{"compound": "Bi1 In2", "space_group": "#225", "method": "DFT-r2SCAN", "volume [Å³/atom]": 34.6}
{"compound": "In2 Mg3 Pt2", "space_group": "#166", "method": "BEEF-vdW", "formation energy [eV/atom]": -0.52}
{"compound": "La1 O6 Sc2 Ti1", "space_group": "#146", "method": "r2SCAN+rVV10", "density of states within about 0.2 eV of the Fermi level [states/eV per atom]": 0.595, "spin polarisation near the Fermi level [%]": 100, "largest spin moment on one atom [μB]": 0.781}
{"compound": "Cd1 Pb3 Se1 Te3", "space_group": "#8", "method": "GLLB-SC", "hole mass (harmonic mean over directions) [m_e]": 0.308}
{"compound": "Ge2 Hf2 Zr1", "space_group": "#127", "method": "DFT-r2SCAN", "volume [Å³/atom]": 19.0}
{"compound": "S2 Te2 Y3", "space_group": "#12", "method": "OFR2", "density of states within about 0.2 eV of the Fermi level [states/eV per atom]": 0.378}
{"compound": "Cu1 Ru3 Y2", "space_group": "#166", "system": "+2.4% biaxial strain in the (0001) plane", "method": "WC", "theoretical band gap [eV]": 0.00}
{"compound": "Ga1 Nb1 O4", "space_group": "#12", "method": "OFR2", "remark": "doubtful: it includes the strain energy of another functional's geometry", "formation energy [eV/atom]": -2.44}